DFT results

crystal & symmetry & case & method & remark & result \\
\hline
α-Al2O3 & R-3c & C on Al's site next to Ga on Al's site, charge +1, C1 symmetry, local vibrational mode: the highest of 3 & HSE06 at r2SCAN's lattice & its lab check passed, but had no case like this & harm. freq. 1450 cm⁻¹ \\
bare Si(001)-2×1 & - & band of the symmetric stretch of H bonded to two Si (one mode per cell) at the reacting site after the step Si2H6(g) → Si2H5* + H* (at the two atoms of one dimer (bare Si and bare Ge)), cell area 2.4 nm² & rev-vdW-DF2 & the product may have lower forms & harm. freq. 943 cm⁻¹ \\
β-Si3N4(0001) with 6.0 NH2 and 6.0 NH per nm² & - & band of the umbrella of CH3 bonded to C (2 modes per cell) at the reacting site after the step N-H* + Hf(MeCp)2Me(OMe) → N-Hf(MeCp)2(OMe)* + CH4, 1.5 nm² cell & PBEsol & such values missed their lab check in r2SCAN+rVV10; the product may have lower forms & intensity-weighted mean harmonic frequency 1337 cm⁻¹ \\
alpha-quartz SiO2 & P3221 & C on Si's site next to F on O's site, charge -1, C1 symmetry, local vibrational mode: the 3rd highest of 3, in a phonon gap & r2SCAN & its lab check passed, but had no case like this & harm. freq. 925 cm⁻¹; harmonic vibrational wavenumber after ¹²C → ¹³C isotopic substitution of the defect's C 908 cm⁻¹ \\